Calculated properties

We ran hybrid DFT (HSE06) on ordered Ga0.8Al0.2P0.2As0.8 (R3m, rhombohedral) (-2.25% (0001) biaxial strain) and found that its calculated direct band gap is 1.758 eV, its strain-induced change in total energy is 13.12 meV atom⁻¹ and its average in-plane stress (σxx + σyy)/2 (tensile > 0) is -4.314 GPa.
When the Ca-Ag-Sn compound CaAgSn3 (I4mm, tetragonal) is calculated with DFT (PBEsol), the electronic density of states near the Fermi level (within about 0.2 eV) is 0.358 states/eV per atom, the c11 is 47.78 GPa, the c12 is 57.61 GPa, the c13 is 49.08 GPa, the c33 is 69.53 GPa and the c44 is -10.14 GPa.
When ordered Sn0.3Si0.7 (R3m, rhombohedral) is calculated with MS-B86bl, the volume per atom is 24.4 Å³/atom.
We ran HISS on the yttrium niobium germanide YNbGe (P4/nmm, tetragonal) and found that its frequency of the lowest Γ-point optical mode (negative values denote imaginary frequencies) is 116.0 cm^-1.
We ran DFT (PBEsol) on the tungsten indium oxide WInO4 (P21/c, monoclinic) and found that its compression modulus is 182 GPa.
When Pb4CdSTe4 (R3m) is calculated with DFT (LDA), the volume per atom is 29.3 Å³/atom.
We ran DFT (PBEsol) on the Y-Rh-Ag compound Y3Rh2Ag (P4/mmm, tetragonal) (lattice fixed to that of Sc3Rh2Ag) and found that its bulk resistivity at room temperature is 15.3 uOhm cm.
When the Nb-Ru-Cu compound NbRuCu4 (F-43m, cubic) is calculated with SevenNet-0 (machine-learned potential), the aggregate compressional wave velocity VP is 4.535 km s⁻¹, the polycrystalline shear wave velocity is 1.660 km s⁻¹ and the elastic Debye temperature θD is 238.8 K.
We ran DFT (r2SCAN) on AcN4PZn2 (I-42m, tetragonal) (+0.75% (100) biaxial strain) (remark: without LO-TO splitting) and found that its ω_max(Γ) is 849 cm^-1.
We ran hybrid DFT (HSE06) on the barium titanium tantalum oxide Ba2TiTaO6 (P4/mmm, tetragonal) and found that its electronic density of states near the Fermi level (within about 0.2 eV) is 0.139 states/eV per atom.
When the lanthanum silver oxide LaAgO2 (P63/mmc, hexagonal) is calculated with PET-MAD-S 1.6+D3(BJ) (machine-learned potential), the volume per atom is 19.1 Å³/atom.
When Cu3Au-type Ir3Ti is calculated with DFT (LDA), the electronic density of states near the Fermi level (within about 0.2 eV) is 0.649 states/eV per atom and the Fermi-surface average of vF is 5.071 10⁵ m/s.
When INaO6Sr2 (R-3, rhombohedral) is calculated with DFT (r2SCAN), the volume per atom is 13.5 Å³/atom.
We ran DFT (r2SCAN) on NaBrF2 (P63/mmc) and found that its frequency of the lowest Γ-point optical mode (negative values denote imaginary frequencies) is -42.87 cm^-1, its mean clamped-ion dielectric constant is 2.361 and its isotropically averaged refractive index n(λ → ∞) is 1.537.
When Al3AsNP (P3m1, trigonal) (pressure: 8 GPa) is calculated with DFT (r2SCAN) (remark: without LO-TO splitting), the ω_max(Γ) is 733 cm^-1.
When Al6As4GaP3 (R3m, rhombohedral) is calculated with GAM, the volume per atom is 22.4 Å³/atom.
When the Ni-In-Sn compound Ni3InSn2 (P6/mmm, hexagonal) (-3% (0001) biaxial strain) is calculated with hybrid DFT (HSE06), the frequency of the lowest Γ-point optical mode (negative values denote imaginary frequencies) is 78.54 cm^-1.
When ordered In0.5Ga0.5P (P3m1, trigonal) (-1.5% strain applied along the [1-100] axis) is calculated with DFT (r2SCAN), the volume per atom is 22.8 Å³/atom.
When ordered Ba0.25Sr0.75C2 (C2, monoclinic) is calculated with DFT (LDA) (remark: doubtful: the cell isn't fully relaxed), the volume per atom is 19.1 Å³/atom.
When TaNbAu2 (P4/mmm) (on the lattice of TaNbPd2) is calculated with TPSS, the electronic density of states near the Fermi level (within about 0.2 eV) is 0.746 states/eV per atom.
We ran DFT (r2SCAN) on the Hf-Zr-Co-Ni compound HfZrCoNi (Amm2, orthorhombic) (+2% (001) biaxial strain) and found that its longest center-to-vertex distance in the Zr coordination polyhedron is 2.694 angstrom and its out-of-plane strain normal to (001) is -2.790 %.
When the lanthanum ruthenium germanide LaRuGe (P63/mmc, hexagonal) is calculated with DFT (r2SCAN), the mass per unit volume is 7.732 g cm⁻³, the average nearest-neighbor distance ⟨dNN⟩ is 2.713 angstrom, the lattice parameter along the a axis is 4.220 angstrom, the c-axis length is 8.705 angstrom and the mean distance between the ruthenium site and the 3 closest atoms is 2.437 angstrom.
When YCd2SbO6 (R3) is calculated with DFT (r2SCAN), the direction-averaged hole mass mh (harmonic mean) is 2.934 m_e.
We ran DFT (r2SCAN) on the potassium magnesium lead phosphide K2Mg3PbP4 (C222, orthorhombic) and found that its formation energy from the elements is -0.54 eV/atom.